{"compound": "Ba3In2O6", "space_group": "I4/mmm", "system": "(100) surface", "method": "r²SCAN", "γ_surf [J/m^2]": 0.82}
{"compound": "ThBaN₂ (0001) surface", "space_group": "P6₃/mmc", "method": "r²SCAN", "remark": "perhaps lowered by a distortion", "γ_surf [J/m^2]": 0.76}
{"compound": "NbCuF₆ (100) surface", "space_group": "P4₂/mcm", "method": "r2SCAN+rVV10", "γ_surf [J/m^2]": 0.30}
{"compound": "P2O3F4", "space_group": "Cmcm", "system": "(101) surface", "method": "r2SCAN+rVV10", "γ_surf [J/m^2]": 0.10}
{"compound": "NaBiSe2", "space_group": "R-3m", "system": "(10-11) surface", "method": "r2SCAN+rVV10", "γ_surf [J/m^2]": 0.52}
{"compound": "Cu₆I₅Br (0001) surface", "space_group": "P3m1", "method": "r2SCAN+rVV10", "γ_surf [J/m^2]": 0.14}
{"compound": "MoTi₄N₄ (310) surface", "space_group": "I4/m", "method": "r²SCAN", "γ_surf [J/m^2]": 1.78}
{"compound": "SrBa₂TeO₆ (112̄0) surface", "space_group": "R3̄", "method": "r²SCAN", "γ_surf [J/m^2]": 1.13}
{"compound": "ZnHf₅Sb₃ (112̄2) surface", "space_group": "P6₃/mcm", "method": "r²SCAN", "γ_surf [J/m^2]": 1.45}
{"compound": "SrAg2SiS4", "space_group": "I222", "system": "(001) surface", "method": "r2SCAN+rVV10", "γ_surf [J/m^2]": 0.56}
{"compound": "Pt₃Co₈ (105) surface", "space_group": "I4/mmm", "method": "r²SCAN", "remark": "perhaps lowered by a distortion", "γ_surf [J/m^2]": 2.14}
{"compound": "ZrPdF₆ (0001) surface", "space_group": "Fm3̄m", "method": "r²SCAN", "γ_surf [J/m^2]": 0.48}
{"compound": "IrFe₈ (310) surface", "space_group": "I4/mmm", "method": "r²SCAN", "γ_surf [J/m^2]": 2.56}
{"compound": "Th3B2C3", "space_group": "P2/m", "system": "(11-1) surface", "method": "GGA-PBEsol", "γ_surf [J/m^2]": 1.19}
{"compound": "AlBa₃O₅ (110) surface", "space_group": "I4/mcm", "method": "r²SCAN", "γ_surf [J/m^2]": 0.71}
{"compound": "Co₃Mn₅ (311) surface", "space_group": "Cmmm", "method": "r²SCAN", "γ_surf [J/m^2]": 2.42}
{"compound": "scheelite VScO₄ (001) surface", "method": "r²SCAN", "γ_surf [J/m^2]": 0.70}
{"compound": "GaNi₂ (112̄1) surface", "space_group": "P6₃/mmc", "system": "no spin", "method": "r²SCAN", "γ_surf [J/m^2]": 2.03}
{"compound": "double perovskite MoCaBa₂O₆ (110) surface", "method": "r²SCAN", "γ_surf [J/m^2]": 1.00}
{"compound": "CdAs2", "space_group": "I4122", "system": "(100) surface", "method": "r2SCAN+rVV10", "γ_surf [J/m^2]": 0.69}
{"compound": "Co₄FeTh (112̄0) surface", "space_group": "P6̄m2", "method": "r²SCAN", "γ_surf [J/m^2]": 1.86}
{"compound": "BiSnLa (150) surface", "space_group": "Cmcm", "method": "r2SCAN+rVV10", "γ_surf [J/m^2]": 0.92}
{"compound": "orthorhombic YF3", "space_group": "Pnma", "system": "(111) surface", "method": "r²SCAN", "γ_surf [J/m^2]": 0.79}
{"compound": "phenakite (Be₂SiO₄)", "system": "(0001) facet", "method": "r2SCAN+rVV10", "γ_surf [J/m^2]": 1.64}
{"compound": "V₂ScO₄ (101) surface", "space_group": "I4₁/amd", "method": "r²SCAN", "γ_surf [J/m^2]": 1.88}
{"compound": "C₂₂F₁₄ (010) surface", "space_group": "C2/m", "method": "r2SCAN+rVV10", "γ_surf [J/m^2]": 0.15}
{"compound": "Nb₂ThC₂ (111̄) surface", "space_group": "C2/c", "method": "r²SCAN", "γ_surf [J/m^2]": 1.63}
{"compound": "Mn3Pd7", "space_group": "C2/m", "system": "(31-1) surface", "method": "r²SCAN", "γ_surf [J/m^2]": 1.76}
{"compound": "Bi₂CaO₄ (001) surface", "space_group": "C2/m", "method": "r2SCAN+rVV10", "γ_surf [J/m^2]": 0.39}
{"compound": "Ba2TeF2", "space_group": "I4/mmm", "system": "(001) surface", "method": "r²SCAN", "γ_surf [J/m^2]": 0.60}
{"compound": "dolomite-type MgSnB₂O₆ (101̄4) surface", "method": "r²SCAN", "γ_surf [J/m^2]": 1.06}
{"compound": "1T-ZrSe2", "space_group": "P-3m1", "system": "(0001) surface", "method": "r2SCAN+rVV10", "γ_surf [J/m^2]": 0.16}